Within r2SCAN, AlGaCo₂Fe₂Mn₂ (space group P4̄m2, no. 115) is found to have a Drude plasma frequency of 3.22 eV, a root-mean-square Fermi velocity of 2.83 ×10⁵ m/s, a bulk resistivity × electron mean free path of 14.5 ×10⁻¹⁶ Ω m², an ωp,min of 3.17 eV, a largest principal value of ωp of 3.32 eV and a ρλ along the most favorable axis of 14.4 ×10⁻¹⁶ Ω m².
Within r2SCAN, AuAgBa₂ (space group P2₁/m, no. 11) is found to have a Drude plasma frequency of 2.63 eV, a root-mean-square Fermi velocity of 3.91 ×10⁵ m/s, a bulk resistivity × electron mean free path of 29.5 ×10⁻¹⁶ Ω m², an ωp,min of 2.33 eV, a largest principal value of ωp of 2.97 eV and a ρλ along the most favorable axis of 24.1 ×10⁻¹⁶ Ω m².
Ni₄CoW (space group C2/m, no. 12) was studied in r2SCAN, where its Drude plasma frequency equals 3.00 eV, its root-mean-square Fermi velocity equals 2.52 ×10⁵ m/s, its bulk resistivity × electron mean free path equals 15.9 ×10⁻¹⁶ Ω m², its ωp,min equals 2.75 eV, its largest principal value of ωp equals 3.22 eV and its ρλ along the most favorable axis equals 13.3 ×10⁻¹⁶ Ω m².
Hf2ZnGe (space group P21/m) was studied in r2SCAN, where its Drude plasma frequency equals 4.12 eV, its root-mean-square Fermi velocity equals 4.94 ×10⁵ m/s, its bulk resistivity × electron mean free path equals 14.8 ×10⁻¹⁶ Ω m², its ωp,min equals 2.63 eV, its largest principal value of ωp equals 5.67 eV and its ρλ along the most favorable axis equals 7.61 ×10⁻¹⁶ Ω m².